1. trigonal PbNi2Cl6 (lead nickel chloride) (P-31m): TASK harmonic mean of the directional hole effective masses 1.784 m₀, max. atomic spin moment ms 1.654 Bohr magnetons
2. La2SiO5 (C2/c), +3% biaxial strain in the (001) plane, other dimensions held: r2SCAN+SOC (remark: doubtful) harmonic mean of the directional hole effective masses 2.556 m₀
3. trigonal InGaP2 (indium gallium phosphide) (P3m1), +1.5% (0001) biaxial strain, out-of-plane dimension fixed: PBEsol harmonic mean of the directional hole effective masses 0.158 m₀, E(ε) − E(0) 5.395 meV/atom, half-trace of the in-plane stress tensor (compression negative) 2.457 GPa
4. CdZn4SeTe4 (Cm), +1.2% shear strain between [0001] and [1-100]: PBEsol (remark: doubtful: it relaxed to a cell whose proportions differ from the given one's by over 8%) harmonic mean of the directional hole effective masses 0.200 m₀, E(ε) − E(0) 0.231 meV/atom, stress in shear 0.223 GPa
5. rhombohedral hexalithium uranate (Li6UO6) (R-3m), +3% (0001) biaxial strain, out-of-plane dimension fixed: HSE06 (remark: doubtful) harmonic mean of the directional hole effective masses 2.660 m₀
6. monoclinic C13H11Br2N2Sb (Cm), (001) in-plane biaxial strain of +2%: LAK harmonic mean of the directional hole effective masses 6.484 m₀
7. monoclinic NbOBrI2 (C2/m), (010) in-plane biaxial strain of -0.5%: rev-vdW-DF2 harmonic mean of the directional hole effective masses 1.191 m₀, E(ε) − E(0) 0.252 meV/atom, half-trace of the in-plane stress tensor (compression negative) -0.195 GPa
8. Ba4SnGe3O12 (P1), +2% biaxial strain in the (001) plane, other dimensions held: r2SCAN harmonic mean of the directional hole effective masses 3.355 m₀, half-trace of the in-plane stress tensor (compression negative) 2.446 GPa
9. tetragonal K-Al compound K2Al3 (I4/mmm): HISS+SOC (remark: doubtful) harmonic mean of the directional hole effective masses 0.496 m₀
10. tetragonal AgCaTeF (P4/nmm), under uniaxial strain of +1% in the [001] direction, other dimensions fixed: r2SCAN (remark: doubtful) harmonic mean of the directional hole effective masses 0.497 m₀
11. tetragonal CdBaAsF (P4/nmm), under uniaxial strain of +1.5% in the [001] direction: r2SCAN harmonic mean of the directional hole effective masses 0.423 m₀
12. Mg2ZnBN3 (P63/mmc), -2.25% biaxial strain in the (0001) plane: LDA harmonic mean of the directional hole effective masses 0.473 m₀
13. trigonal CdPb5Se3Te3 (P3m1): r2SCAN harmonic mean of the directional hole effective masses 0.217 m₀
14. tetragonal InBiTa2O8 (indium bismuth tantalum oxide) (I-4): mBJ harmonic mean of the directional hole effective masses 1.661 m₀
15. orthorhombic CH4N2Te (Pnma): PBEsol+D3(BJ) (remark: doubtful) harmonic mean of the directional hole effective masses 2.640 m₀
16. In3Ga5Se5S3 (P3m1), -1.5% biaxial strain in the (0001) plane: r2SCAN+D3(BJ) harmonic mean of the directional hole effective masses 0.432 m₀, E(ε) − E(0) 4.388 meV/atom, half-trace of the in-plane stress tensor (compression negative) -1.818 GPa
17. orthorhombic Cd3Mg2SeSTe3 (C222_1): r2SCAN harmonic mean of the directional hole effective masses 0.396 m₀
18. rhombohedral Ag4CuCl5 (silver copper chloride) (R3m): PBEsol (remark: doubtful: the gap is so narrow that the bands may be inverted) harmonic mean of the directional hole effective masses 1.053 m₀
19. tetragonal CrCa2O3Br (P4/nmm): PBEsol+SOC (remark: not the ground state) harmonic mean of the directional hole effective masses 2.444 m₀, max. atomic spin moment ms 2.661 Bohr magnetons, magnitude of the largest atomic orbital magnetic moment 0.030 Bohr magnetons
20. triclinic Li4SiGeS6 (P1): TASK (remark: doubtful) harmonic mean of the directional hole effective masses 2.327 m₀
21. Mg2Hf7O16 (R-3): r2SCAN harmonic mean of the directional hole effective masses 4.543 m₀
22. Pb2CdCl6 (P-31m): TASK harmonic mean of the directional hole effective masses 1.119 m₀
23. triclinic C4H8N10S8 (P-1): vdW-DF3-opt2 (remark: doubtful) harmonic mean of the directional hole effective masses 2.530 m₀
24. tetragonal CsNaBr2 (cesium sodium bromide) (P4/nmm), (001) in-plane biaxial strain of +0.75%: HSE06 (remark: doubtful) harmonic mean of the directional hole effective masses 1.310 m₀